Calculated properties

When ZnCu₃Mg₂ (#194) is calculated with HSE, the electronic density of states near the Fermi level (within about 0.4 eV) is 0.293 states/eV per atom.
When VNb₂Ti (#216) is calculated with GGA-PBEsol, the E_form is 0.1 eV atom⁻¹.